First-principles data

Os$_{4}$BaSb$_{12}$ skutterudite, v$_{Os}^{×}$ center, 34-atom cell; PBEsol; density of states within about 0.4 eV of the Fermi level 0.487 states/eV per atom